[ωB97M-V//ωB97X-D3(BJ)] gaseous TaI2, name: tantalum diiodide (remark: a ground state's spin is unsure): spin multiplicity of the ground state = 4
[harmonic transition-state theory on optB88-vdW//rev-vdW-DF2] COOH* → CO2* + H* on the Ni/Si-terminated NiSi(010) surface (lattice parameters b < a < c) (remark: the same calculation in rev-vdW-DF2 missed its lab check on barriers): log10(k1/s⁻¹), forward step, T = 200 °C = 8.8, log10(k1/s⁻¹), forward step, T = 300 °C = 9.5, log10(k1/s⁻¹), forward step, T = 400 °C = 10.0, log10 of the reverse rate constant in s⁻¹ at 300 °C, per site at unit coverages = 3.2
[rev-vdW-DF2] reaction Ru(PhEt)(chd)* + O* → Ru(PhEt)* + cyclo[CH(O)CH2CH2CHCHCH]* on Ru(0001) precovered with 7.5 O per nm², 1.59 nm² cell, PhEt: ethylbenzene, chd: 1,3-cyclohexadiene (remark: this method missed its lab check on clean surfaces' barriers; only an estimate, as no saddle converged): activation barrier with respect to the separately adsorbed reactants = 2.27 eV
[RPBE] a 5-atom Pt cluster on bare TiN(111), ending in Ti, unreacted with the surface (remark: the same calculation in r2SCAN+rVV10 missed its lab check; a larger cell may hold a lower, longer shape; the slab's magnetism may be an artefact): energy of the heaped or upright form less the flat-lying form = 2.86 eV